Formula  System  Method  Remark  Result
slab model of the monoclinic Hf0.5Zr0.5O2 (-111) surface (P21/c, free-standing, 5 cation layers)  Hf and Zr on alternating planes, each surface covered with 3 NH3 per 44 Å² cell  r2SCAN+rVV10  not checked against measurements; sensitive to the arrangement of H  interlayer relaxation between cation layers 1 and 2 relative to the bulk (numbered from the surface with the higher vacuum level) 0.3 %; interlayer relaxation between cation layers 2 and 3 relative to the bulk (numbered from the surface with the higher vacuum level) 0.4 %; interlayer relaxation between cation layers 3 and 4 relative to the bulk (numbered from the surface with the higher vacuum level) 0.4 %; interlayer relaxation between cation layers 4 and 5 relative to the bulk (numbered from the surface with the higher vacuum level) 0.3 %
O interstitial in amorphous InGaZnO4 (cooling rate 270 K/ps)  at a site where it rests at charge 0 as a peroxide ion, with O bonded to Ga at 2.10 Å, In at 2.19 Å, Ga at 2.28 Å, and O bonded to In at 2.22 Å, In at 2.24 Å, Fermi level at the conduction band minimum, against ½O2  DD-PBE0  a learned potential made the glass; not checked against measurements, and a related check on crystals missed; a single hole may be bound too weakly; one site in one model; includes a lasting rearrangement of the glass  defect formation energy E^f[X^q] for q = -1 -0.35 eV
Σ3 (111)[1-10] symmetric tilt grain boundary in CsCl-type IrAl with interstitial H  solute coverage of one atom per 0.62 nm²  DFT-PBEsol  not checked against measurements; the fracture surfaces are metastable  Δ(2γ_int) per solute atom in the Rice-Wang model, solute at its most stable site on either fracture surface (negative = embrittling) -0.92 eV
Ne–Na pair (neutral atoms, isolated)  lowest unrestricted SCF solution located  scalar-relativistic r2SCAN  -  ⟨S²⟩(R = 0.1 Å) 3.75; ⟨S²⟩(R = 0.125 Å) 0.76; ⟨S²⟩(R = 0.15 Å) 0.75; ⟨S²⟩(R = 0.2 Å) 0.75; ⟨S²⟩(R = 0.25 Å) 3.78; ⟨S²⟩(R = 0.3 Å) 3.75